DFT results

A Se atom (in C3H9ClSbSeSi; bonded to Si and Sb; accepting an H bond from O) of the adsorbed product of the step O-SbCl2* + Se(SiMe3)2 → O-SbCl(Se(SiMe3))* + SiMe3Cl (earlier: SbCl3 binds at O-H and loses Cl as HCl) on α-cristobalite SiO2(101) with 4.9 single silanols per nm² (coverage 0.61 per nm²) was studied in r2SCAN on r2SCAN+rVV10 geometries (remark: the product may have lower forms), where its ground-state Bader charge of Se equals -0.96 e.
A vacancy of Se next to a vacancy of Se in zinc-blende ZnSe in F-43m (charge +2, atom: Se with 4 Zn at 2.38 to 2.53 Å, 4.0 Å from the defect) was studied in r²SCAN, where its ground-state Bader charge of Se equals -0.79 e and its Se Bader charge variation ΔQ with respect to the perfect lattice equals 0.01 e.